[HSEsol] NbMoCr3C2 in Cm, +2% uniaxial strain along [001]: computed band gap = 0.00 eV
[DFT-HSE06] orthorhombic Al2Cu2AgNi3 in Pmmm: computed band gap = 0.00 eV